First-principles data

With r2SCAN, we obtain for Mg4IrPdIn2 (P-6m2) a colour CIELAB (L*) of 79, a colour CIELAB (a*) of 4, a colour CIELAB (b*) of 6 and a colour CIELAB (C*) of 7.

With r2SCAN, we obtain for Y2FeRh4B4 (Fmmm) a colour CIELAB (L*) of 79, a colour CIELAB (a*) of -3, a colour CIELAB (b*) of 5 and a colour CIELAB (C*) of 6.

With r²SCAN+rVV10, we obtain for Y3In3TiSe8 (R-3m) a colour CIELAB (L*) of 59, a colour CIELAB (a*) of -1, a colour CIELAB (b*) of -7 and a colour CIELAB (C*) of 7.

With r2SCAN, we obtain for LaScAu (P4/nmm) a colour CIELAB (L*) of 81, a colour CIELAB (a*) of -5, a colour CIELAB (b*) of 10 and a colour CIELAB (C*) of 11.

Calculations on Ti4Ta2Mo (P-1) with r2SCAN yield a colour CIELAB (L*) of 78, a colour CIELAB (a*) of 2, a colour CIELAB (b*) of 5 and a colour CIELAB (C*) of 5.

Calculations on Zr5S4 (I4/m) with r2SCAN yield a colour CIELAB (L*) of 73, a colour CIELAB (a*) of 2, a colour CIELAB (b*) of 2 and a colour CIELAB (C*) of 3.

Calculations on Ba3Zn11 (Immm) with r2SCAN yield a colour CIELAB (L*) of 78, a colour CIELAB (a*) of 2, a colour CIELAB (b*) of -2 and a colour CIELAB (C*) of 3.

Calculations on LaNi2Si2N (I4/mmm) with r2SCAN yield a colour CIELAB (L*) of 64, a colour CIELAB (a*) of 1, a colour CIELAB (b*) of -2 and a colour CIELAB (C*) of 2.

With r2SCAN, we obtain for Zr2FeNi3 (R-3m) a colour CIELAB (L*) of 81, a colour CIELAB (a*) of 1, a colour CIELAB (b*) of 2 and a colour CIELAB (C*) of 2.

Calculations on Cu2SnSe2S (Cmc21) with r2SCAN yield a colour CIELAB (L*) of 61, a colour CIELAB (a*) of 8, a colour CIELAB (b*) of 3 and a colour CIELAB (C*) of 9.

Calculations on CuAu4Ge (C2/m) with r2SCAN yield a colour CIELAB (L*) of 84, a colour CIELAB (a*) of 1, a colour CIELAB (b*) of 3 and a colour CIELAB (C*) of 3.

Calculations on CaNi6Sn6 (Immm) with r2SCAN yield a colour CIELAB (L*) of 74, a colour CIELAB (a*) of 1, a colour CIELAB (b*) of -1 and a colour CIELAB (C*) of 1.